the second transition state in the aqueous cleavage of the Mo-O bond of MoO2(OH)-OMoO2OH (a cluster model of MoO3) by HBr, 3 further explicit waters, etchant at 1 mol/L, its parts already together, a path on which the metal first binds the new group; at this point: Mo-O breaks by B3LYP-D4/C-PCM (remark: the vibrations don't confirm a saddle) => Mo–O distance to the leaving group 3.146 Å